When the Be_Si defect in 3C-silicon carbide in F-43m (charge state -1, 1 unpaired electron, free-carrier scattering neglected, defect concentration 1 × 10²⁰ cm⁻³, T = 300 K, RTA) is calculated with r2SCAN + T-matrix and Boltzmann transport (remark: this method missed its lab check on dopants that give free carriers; the defect's scattering is probably a little low; leaves out scattering by the defect's spin or reorientation; may not be converged in the phonon mesh), the phonon frequency at 50% thermal conductivity accumulation is 3.5 THz and the phonon mean-free-path threshold below which 50% of heat conduction occurs is 880 nm.